Compound & Space group & Case & Method & Remark & Result \\
\hline
Mg4La4N4SO3 & Cm, No. 8 & - & TPSS & doubtful: it includes the strain energy of another functional's geometry & formation energy -1.71 eV per atom \\
Ta2RuRhGaAl & Amm2, No. 38 & - & HSE06 & - & density of states within about 0.4 eV of the Fermi level 0.328 states/eV per atom; energy of mixing from Ta2Rh2GaAl and Ta2Ru2GaAl in the P-6m2 structure -18.07 meV/atom \\
Ba4IrCuZn2(11-20) slab & P-6m2, No. 187 & 11.1 Å film & r²SCAN & - & density of states within about 0.2 eV of the Fermi level 0.655 states/eV per atom \\
LaAg4Zn & F-43m, No. 216 & - & r²SCAN & - & lattice constant a 7.885 Å \\
marcasite-type osmium ditelluride(010) slab & - & 6.4 Å film & HSEsol & - & ionization energy 5.24 eV \\
MgCd2ZnO4 & Cm, No. 8 & N incorporated on the O sublattice (N_{O}) (site 6 of 8), 12.5% N & HSE06 & - & theoretical widest gap near the Fermi level 0.978 eV; theoretical gap between filled and empty levels 0.978 eV; net spin moment of the cell 1 μB; largest spin moment on one atom 0.673 μB \\
CaTi3Bi4 & Fmmm & Zr substituting for Ca, 1 in 4 & PBEsol & - & density of states within about 0.4 eV of the Fermi level 0.548 states/eV per atom \\
Ni5Al3(100) slab & Pbam, No. 55 & 12.4 Å film & PBEsol & - & surface energy 2.43 J/m² \\
MnCo7 & Fm-3m & neutral C interstitial, 32-atom cell & r²SCAN & - & density of states within about 0.4 eV of the Fermi level 0.724 states/eV per atom; spin polarisation near the Fermi level -56.36 %; largest spin moment on one atom 3.357 μB \\
MgCu2SiS3Se & Cm, No. 8 & - & HSE06 & - & theoretical widest gap near the Fermi level 2.676 eV; theoretical gap between filled and empty levels 2.676 eV \\
LaInAl & P-6m2, No. 187 & - & HSE06 & - & theoretical band gap 0.00 eV \\
SrTa4O11 & P6322 & Nb substituting for Ta (site 2 of 2), 1 in 8 & r²SCAN0 & - & theoretical widest gap near the Fermi level 5.956 eV; theoretical gap between filled and empty levels 5.956 eV \\